r2SCAN+rVV10 on rev-vdW-DF2 geometries gives an ordered monolayer of the thiol C6H6S (R-SH → RS* + ½ H2, R = phenyl) on clean Ti(0001) single-crystal surface (3.85 molecules per nm², 2 per cell) (remark: not checked against measurements; r2SCAN+rVV10's magnetism here may be an artefact; a ring has leant over, and binds through its carbons; a packing with broken molecules is lower, so the layer may not last; without spin, though the layer may be magnetic) a reaction energy per molecule (from the uncoated surface and the gas, negative if favourable) of -4.64 eV.
r2SCAN+rVV10 on rev-vdW-DF2 geometries predicts that an ordered monolayer of the phosphonic acid C11H26NO3P (R-PO(OH)2 → RPO3H* + ½ H2, R = 11-aminoundecyl) on clean Ta(110) single-crystal surface (5.21 molecules per nm², 2 per cell) (remark: not checked against measurements) has a reaction energy per molecule (from the uncoated surface and the gas, negative if favourable) of -4.21 eV and a work function of the uncoated surface of 5.00 eV.
optB88-vdW on rev-vdW-DF2 geometries predicts that an ordered monolayer of the silanetriol C12H28O3Si (O-H* + R-Si(OH)3 → O-Si(OH)2R* + H2O, R = dodecyl) on hydroxylated rutile SnO2(110), with 4.7 terminal OH and 4.7 bridging OH per nm² (4.66 molecules per nm², 2 per cell) (remark: not checked against measurements; sensitive to the slab's thickness; the silanes aren't cross-linked; includes a rearrangement of the surface) has a reaction energy per molecule (from the uncoated surface and the gas, negative if favourable) of -1.63 eV.
optB88-vdW on rev-vdW-DF2 geometries predicts that an ordered monolayer of the thiol C18H38S (R-SH → RS* + ½ H2, R = octadecyl) on clean Cu(110) single-crystal surface (3.72 molecules per nm², 1 per cell) (remark: not checked against measurements; without the metal adatoms that real thiolates bind; a thicker slab binds a little more weakly) has a reaction energy per molecule (from the uncoated surface and the gas, negative if favourable) of -3.51 eV.
optB88-vdW on rev-vdW-DF2 geometries gives an ordered monolayer of the silanetriol C12H28O3Si (O-H* + R-Si(OH)3 → O-Si(OH)2R* + H2O, R = dodecyl) on α-quartz SiO2(10-10) with 7.6 vicinal silanols per nm² (3.82 molecules per nm², 1 per cell) (remark: not checked against measurements; the silanes aren't cross-linked) a reaction energy per molecule (from the uncoated surface and the gas, negative if favourable) of -2.08 eV.
rev-vdW-DF2 gives an ordered monolayer of the thiol C10H5F17S (R-SH → RS* + H*, R = 1H,1H,2H,2H-perfluorodecyl, H* on a surface anion) on clean hexagonal La2O3(0001) (3.74 molecules per nm², 2 per cell) (remark: not checked against measurements; includes a rearrangement of the surface) a reaction energy per molecule (from the uncoated surface and the gas, negative if favourable) of -1.90 eV and a reaction energy per area (from the uncoated surface and the gas, negative if favourable) of -7.1 eV/nm².
BEEF-vdW on rev-vdW-DF2 geometries gives an ordered monolayer of the thiol C11H24S (R-SH → RS* + ½ H2, R = undecyl) on unmodified NiAl (110) surface (4.33 molecules per nm², 1 per cell) (remark: not checked against measurements) a reaction energy per molecule (from the uncoated surface and the gas, negative if favourable) of -1.39 eV and a work function of the uncoated surface of 4.93 eV.
rev-vdW-DF2 gives an ordered monolayer of the carboxylic acid C13H23F3O2 (R-COOH → RCOO* + ½ H2, R = 12,12,12-trifluorododecyl) on clean Al(111) single-crystal surface (3.63 molecules per nm², 1 per cell) (remark: not checked against measurements; a thicker slab binds a little more weakly) a reaction energy per molecule (from the uncoated surface and the gas, negative if favourable) of -2.76 eV and a reaction energy per area (from the uncoated surface and the gas, negative if favourable) of -10.0 eV/nm².
optB88-vdW on rev-vdW-DF2 geometries predicts that an ordered monolayer of the thiol C11H24OS (R-SH → RS* + H*, R = 11-hydroxyundecyl, H* on a surface anion) on bare (-111)-oriented monoclinic ZrO2 surface (2.25 molecules per nm², 1 per cell) (remark: not checked against measurements) has a reaction energy per molecule (from the uncoated surface and the gas, negative if favourable) of -2.77 eV.
optB88-vdW on rev-vdW-DF2 geometries gives an ordered monolayer of the alcohol C4H10O (R-OH → RO* + H*, R = butyl, H* on a surface anion) on clean rutile GeO2(110) (4.2 molecules per nm², 3 per cell) (remark: not checked against measurements; sensitive to the slab's thickness; protons moved, so the layer isn't quite the equation's product) a reaction energy per molecule (from the uncoated surface and the gas, negative if favourable) of -1.78 eV.
rev-vdW-DF2 gives an ordered monolayer of the carboxylic acid C7HF5O2 (R-COOH → RCOO* + ½ H2, R = pentafluorophenyl) on clean Ir(111) single-crystal surface (3.93 molecules per nm², 2 per cell) (remark: not checked against measurements; a thicker slab probably binds a little more strongly) a reaction energy per molecule (from the uncoated surface and the gas, negative if favourable) of -1.30 eV and a reaction energy per area (from the uncoated surface and the gas, negative if favourable) of -5.1 eV/nm².
optB88-vdW on rev-vdW-DF2 geometries predicts that an ordered monolayer of the sulfonic acid C4H10O3S (R-SO3H → RSO3* + ½ H2, R = butyl) on bare TiN(100) (3.2 molecules per nm², 2 per cell) (remark: not checked against measurements) has a reaction energy per molecule (from the uncoated surface and the gas, negative if favourable) of -3.28 eV.